DFT results

With PBEsol + dilute-defect thermodynamics, we obtain for an aluminum interstitial in Al2Sc (Fd-3m) (remark: not checked against measurements; a host atom left its site as it relaxed) an effective defect formation energy in the stoichiometric compound at low temperature of 3.58 eV. With r2SCAN + dilute-defect thermodynamics, we obtain for the vanadium vacancy in VSi2 (P6_222) (remark: not checked against measurements) an effective defect formation energy in the stoichiometric compound at low temperature of 2.11 eV. Calculations on an aluminum interstitial in Al5W (P6_322) with r2SCAN + dilute-defect thermodynamics (remark: not checked against measurements; a host atom left its site as it relaxed; may not be converged with the cell's size; may depend on the cell's size) yield an effective defect formation energy in the stoichiometric compound at low temperature of 4.67 eV. With PBEsol + dilute-defect thermodynamics, we obtain for an aluminum antisite on the osmium site in Os2Al3 (I4/mmm) (remark: not checked against measurements) an effective defect formation energy in the stoichiometric compound at low temperature of 1.37 eV. With RPBE + dilute-defect thermodynamics, we obtain for interstitial V in Al3V (I4/mmm) (D022 structure) (remark: not checked against measurements; a host atom left its site as it relaxed; may not be converged with the cell's size) an effective defect formation energy in the stoichiometric compound at low temperature of 4.88 eV. With RPBE + dilute-defect thermodynamics, we obtain for Sc on Al's site in Al3Sc (Pm-3m) (remark: not checked against measurements) an effective defect formation energy in the stoichiometric compound at low temperature of 1.55 eV. With PBEsol + dilute-defect thermodynamics, we obtain for an osmium antisite on the silicon site in OsSi (Pm-3m) (remark: not checked against measurements) an effective defect formation energy in the stoichiometric compound at low temperature of 4.04 eV. With RPBE + dilute-defect thermodynamics, we obtain for a silicon interstitial in ScSi (Cmcm) (remark: not checked against measurements) an effective defect formation energy in the stoichiometric compound at low temperature of 3.06 eV.